Simulation summary

With DFT-r2SCAN, we obtain for the (010) surface of MnGa2O4 (C2/m) (6.0 Å film) (remark: not the ground state) a net spin moment of 0.71 μ_B/atom. With DFT-HSE06, we obtain for the (110) facet of CaSr4Te5 (I4/mmm) (film thickness 9.8 Å) a calculated VBM–CBM gap of 2.66 eV. Calculations on Sr substituting for La in La3HfBi5 (P63/mcm) (1 in 12) with DFT-PBEsol yield a substitution energy of 0.44 eV. With DFT-PBEsol, we obtain for the (001) facet of Ge2IrTi2 (C2/m) (film thickness 8.4 Å) a work function Φ of 4.16 eV. Calculations on the (100) facet of CCrGeMn2 (I4/mcm) (film thickness 5.2 Å) with DFT-HSE06 yield a mean density of states in a window of roughly ±0.2 eV centred on EF of 0.203 states/eV per atom, a spin polarisation near the Fermi level of -28.30 % and a max. atomic spin moment ms of 3.161 Bohr magnetons. Calculations on a Zr-on-Y substitution in BiCu2O2Se2Y (P4mm) (site fraction 1/4) with DFT-HSE06 (remark: doubtful: the moment doesn't fit the electron count, so bands are partly filled on this k-mesh) yield a calculated maximum bandgap in the neighbourhood of the Fermi energy of 1.357 eV, a calculated HOMO-LUMO energy gap ΔEHL of 0.000 eV, a net magnetic moment of the simulation cell (spin only) of 0.750 Bohr magnetons and a max. atomic spin moment ms of 0.412 Bohr magnetons. With GAM, we obtain for a (100)-cut slab of AlIn8 (approximately 10 Å thick) a mean density of states in a window of roughly ±0.2 eV centred on EF of 0.538 states/eV per atom. Calculations on a Br-on-O substitution in O1-NiO2 (doped with 5.56% bromine) with optB88-vdW yield a net magnetic moment of the simulation cell (spin only) of 1 Bohr magnetons and a max. atomic spin moment ms of 0.185 Bohr magnetons. With MEAM (force field), we obtain for CoNi5 (P-6m2) a B0 of 197 GPa. With DFT-r2SCAN, we obtain for PdSr4Zn3 (Pmm2) a cell length a of 4.527 Å, a lattice parameter b of 4.548 Å and a unit-cell edge length c of 11.78 Å. Calculations on LaSiZn (I41md) with DFT-HSE06 yield a calculated VBM–CBM gap of 0.00 eV. Calculations on PbS5Sr4 (I4/m) with PET-OMat-S (machine-learned potential) yield a Voigt–Reuss–Hill shear modulus of 31.13 GPa, a Young's modulus E in the Hill approximation of 77.15 GPa, a second-order elastic constant C11 of 102.5 GPa, a second-order elastic constant C12 of 26.64 GPa, a second-order elastic constant C13 of 18.56 GPa and a second-order elastic constant C33 of 110.7 GPa.